Computed values

When Cs2K2ZnBiP (R3m) is calculated with DFT-PBEsol, the electron band mass is 0.23 m_e.

When YTiCu2 (P4/mmm) is calculated with DFT-PBEsol, the density of electronic states g(E) within roughly 0.2 eV on either side of the Fermi level is 1.129 states/eV per atom, the mean carrier speed at the Fermi energy is 2.470 10⁵ m/s, the degree of spin polarisation around EF is 27.66 %, the Hill-averaged shear modulus GH is 35.84 GPa, the Hill-averaged Young's modulus is 96.32 GPa and the C11 is 129.1 GPa.